formula & symmetry & method & result \\
\hline
N$_{3}$S$_{4}$Cl & Fmm2 & rev-vdW-DF2 & cell volume per atom 21 Å3/atom \\
EuSb2O4I & P4/mmm & r2SCAN & mass density 6.78 g/cc; formation energy with respect to competing phases 29 meV atom⁻¹; cohesive energy of the solid 4.32 eV per atom; total DOS at the Fermi energy 0.42 per eV per atom \\
HClO & P212121 & r²SCAN+D4 & magnetic moment 0.0 μ_B/atom \\
Rb$_{2}$HgSn & Cmcm & HSE06 & computed energy band gap 0.5 eV \\
K$_{2}$Cu$_{2}$HfS$_{4}$ & C222 & r²SCAN+rVV10 & magnetic moment 0.0 μ_B/atom \\
CaMgAu$_{2}$ & Fm$\bar{3}$m & r2SCAN & shear modulus μ 12 GPa; Young's modulus 34 GPa \\
Li$_{2}$SrMgP$_{2}$ & P3m1 & r2SCAN & mass density 2.67 g/cc; formation energy with respect to competing phases 13 meV atom⁻¹; cohesive energy of the solid 3.27 eV per atom \\
LAH & I4$_{1}$/a & PBE & magnetic moment 0.0 μ_B/atom \\